Calculated properties

* midpoint configuration between AbC AcB and AbC BaC in antiparallel-stacked bilayer SnSe2, under a vertical pressure of 1 GPa, sites lettered from the bottom, anions in capitals: r2SCAN+rVV10 (remark: not checked against measurements) enthalpy difference ΔH with respect to the AbC AcB stacking order 30.59 meV per unit cell, distance from the top atomic plane of the lower layer to the bottom atomic plane of the upper layer 3.064 Å
* midpoint configuration between AbC AcB and AbC BaC in antiparallel-stacked bilayer PtS2, under a vertical pressure of 4 GPa, sites lettered from the bottom, anions in capitals: r2SCAN+rVV10 (remark: not checked against measurements) enthalpy difference ΔH with respect to the AbC AcB stacking order 53.94 meV per unit cell, distance from the top atomic plane of the lower layer to the bottom atomic plane of the upper layer 2.647 Å
* midpoint configuration between AbC AcB and AbC BaC in antiparallel-stacked bilayer SnS2, under a vertical pressure of 8 GPa, sites lettered from the bottom, anions in capitals: HSE06-D3(BJ) on r2SCAN+rVV10 geometries (remark: not checked against measurements; sensitive to the layer spacing, which this method didn't relax) enthalpy difference ΔH with respect to the AbC AcB stacking order 96.41 meV per unit cell
* an antiparallel bilayer of ZrSe2 in AbC CbA stacking, under a vertical pressure of 8 GPa, sites lettered from the bottom, anions in capitals: DFT-LDA (remark: not checked against measurements) enthalpy difference ΔH with respect to the AbC AcB stacking order 318.79 meV per unit cell, distance from the top atomic plane of the lower layer to the bottom atomic plane of the upper layer 2.911 Å